Calculated properties

chalcopyrite ZnSnP2 (I-42d), Sb substituting for Sn, 1 in 8
functional: DFT (PBEsol)
calculated largest spacing between adjacent energy levels near the Fermi level: 0.317 eV
calculated ε(lowest unoccupied) − ε(highest occupied): 0.000 eV
experiment: undoped ZnSnP2 (I-42d): band gap 1.62 eV

Ru3NiPt2Al6 (Cmmm), (010) surface, 19.2 Å film
functional: DFT (PBEsol)
work function Φ: 4.92 eV

MnP-type nickel germanide(0 1 0) surface, film 5.1 angstroms in thickness
functional: DFT (PBE)
work function Φ: 4.52 eV

ordered WS1.5Se0.5 (Cm), two-dimensional crystal, thickness 1 layer
functional: DFT (PBE)
hole effective mass mh* harmonically averaged over directions: 0.427 m0

SnSi2(1 0 1) surface (I4_1/amd), H-terminated 8.0 Å slab
functional: DFT (r2SCAN)
conduction band minimum below the vacuum level: 3.61 eV

Zn2BeS3(11-20) surface (P3m1), film 5.5 angstroms in thickness
functional: DFT (r2SCAN)
conduction band minimum below the vacuum level: 3.55 eV

Ti4V4Mn4Fe3Co (I4mm)
functional: DFT (PBEsol)
crystal density: 7.327 g/cm^3
mean nearest-neighbour distance: 2.468 angstrom
a: 5.750 angstrom
unit cell dimension c: 11.54 angstrom
average distance from Fe to its 14 nearest neighbors: 2.662 angstrom
average distance from Co to its 14 nearest neighbors: 2.666 angstrom

Al4Ba(1 0 0) surface (I4/mmm), film 13.6 angstroms in thickness
functional: DFT (PBEsol)
work function Φ: 3.50 eV

HfZr3N4 (R-3m), W substituting for Zr (site 2 of 2), 1 in 12
functional: DFT (PBEsol)
substitution energy E_sub: 3.81 eV

ScNbC2 (R-3m), (11-20) surface, 6.4 Å film
functional: PET-MAD-S 1.6 (machine-learned potential)
surface energy γ: 2.94 J/m²

BiSbI6 (P312), two-dimensional crystal, 2-layer
functional: MACE-MPA-0+D3(BJ) (machine-learned potential)
cleaving energy: 0.19 J/m²

PbTiBa2O6 (P4mm), neutral interstitial F atom, 30 atoms per supercell, pure elements as reference
functional: DFT (PBE)
defect formation energy: -0.65 eV